At the r2SCAN level, Mg5In2Sn2 (C2/m) shows an interband imaginary permittivity ε″ at 0.5 eV of 91, an interband imaginary permittivity ε″ at 0.75 eV of 57, an interband imaginary permittivity ε″ at 1 eV of 53, an interband imaginary permittivity ε″ at 1.25 eV of 45, an interband imaginary permittivity ε″ at 1.5 eV of 37 and an interband imaginary permittivity ε″ at 2 eV of 29.
According to r2SCAN, tetragonal YAcO2Se (P4mm) has a zz component of the Y electric-field-gradient tensor in its principal axis system of 8.80 ×10²¹ V/m², an Y-site field-gradient asymmetry parameter of 0.00, a zz component of the Ac electric-field-gradient tensor in its principal axis system of 18.4 ×10²¹ V/m², an Ac-site field-gradient asymmetry parameter of 0.00, a zz component of the O electric-field-gradient tensor in its principal axis system of 0.59 ×10²¹ V/m² and an O-site field-gradient asymmetry parameter of 0.83.
According to r2SCAN+rVV10, triclinic InAsSe3S (P1) has an average QTAIM atomic volume of In of 20.3 Å3, an average QTAIM atomic volume of As of 16.8 Å3, an average QTAIM atomic volume of Se of 33.1 Å3 and an average QTAIM atomic volume of S of 30.3 Å3.
At the r2SCAN level, triclinic Ag2Al3 (P-1) shows a formation energy of 0.02 eV per atom.
According to r2SCAN, tetragonal SrEu2Ti2O7 (I4/mmm) has a number of electrons in occupied 2p states per O atom of 5.0 and a centroid of the occupied O 2p PDOS (E_VBM = 0) of -4.95 eV.
According to r2SCAN, monoclinic Ag5In6 (C2/m) has a shortest Ag–Ag distance of 2.89 Å and a minimum silver–indium bond distance d_min of 2.89 Å.
According to r2SCAN+rVV10, trigonal CaEuAu2Sb2 (P3m1) has a magnetic polarization J of 0.54 T and a spin polarization at the Fermi level of 69 %.
According to r2SCAN, SrZnGe2 (Cmcm) has a minimum zinc–germanium bond distance d_min of 2.46 Å and a minimum strontium–germanium bond distance d_min of 3.34 Å.
At the r2SCAN level, orthorhombic KHSiO3 (Cmce) shows an average QTAIM atomic volume of K of 19.8 Å3, an average QTAIM atomic volume of H of 1.2 Å3, an average QTAIM atomic volume of Si of 2.8 Å3 and an average QTAIM atomic volume of O of 17.9 Å3.
According to r2SCAN, Ti2Fe2Rh2InAl (P-4m2) has a real part of the relative permittivity at 633 nm of 5.4 and an imaginary part of the dielectric constant at a wavelength of 633 nm of 19.
At the r2SCAN+rVV10 level, tetragonal BaLaSe2F (P4/nmm) shows a cell volume per atom of 28.1 A^3/atom.
According to r2SCAN+rVV10 shifted to the HSE06 gap, ReSeS (P-1) has a calculated E_onset − E_g of 0.05 eV, an absorption threshold for vertical transitions at α = 10 μm⁻¹ of 2.25 eV, an α_direct at λ = 589 nm of 5.7 per μm and an ideal solar conversion efficiency of a 0.5 micron thick PV cell without phonon-assisted absorption of 28.3 %.
According to r2SCAN, cubic BaGeSi (P213) has a number of electrons in occupied 5p states per Ba atom of 6.0, a centroid of the occupied Ba 5p PDOS (E_VBM = 0) of -14.05 eV, a number of electrons in occupied 4s states per Ge atom of 1.5, a centroid of the occupied Ge 4s PDOS (E_VBM = 0) of -8.92 eV, a number of electrons in occupied 4p states per Ge atom of 3.3 and a centroid of the occupied Ge 4p PDOS (E_VBM = 0) of -3.23 eV.
According to r2SCAN+rVV10 shifted to the HSE06 gap, triclinic Na2CuHgCl6 (P1) has a calculated E_onset − E_g of 0.02 eV, an absorption threshold for vertical transitions at α = 10 μm⁻¹ of 3.67 eV, an α_direct at λ = 589 nm of 0.00 per μm and an ideal solar conversion efficiency of a 0.5 micron thick PV cell without phonon-assisted absorption of 6.9 %.
At the r2SCAN+rVV10 level, cubic Ba3ZnO (Pm-3m) shows a 5d-projected local density of states at the Fermi level per eV per barium atom of 0.69, a 3d-projected local density of states at the Fermi level per eV per zinc atom of 0.007 and a 2p-projected local density of states at the Fermi level per eV per oxygen atom of 0.013.
At the r2SCAN+rVV10 level, triclinic C10H9BrO5 (P-1) shows a number of electrons in occupied 4p states per Br atom of 5.0 and a centroid of the occupied Br 4p PDOS (E_VBM = 0) of -2.86 eV.